{"formula": "Si(111) with a full monolayer of OH in on-top sites", "case": "Cl atom (no bond to the surface; accepting 3 H bonds from O) of reacted ZrCl4 (split into Cl3Zr (on O) and Cl (with no bond to the surface)), θ = 0.87 nm⁻²", "xc": "r²SCAN+rVV10", "remark": "an idealized termination; other products may be lower", "shortest d(H···A) of the accepted O–H···A hydrogen bonds [Å]": 1.74, "z − z(top heavy atom of the adsorbate-free surface) [Å]": 1.3}